r2SCAN+rVV10 predicts that trigonal Cd3STe2 [P3m1, no. 156] has a computed bandgap energy of 0.5 eV.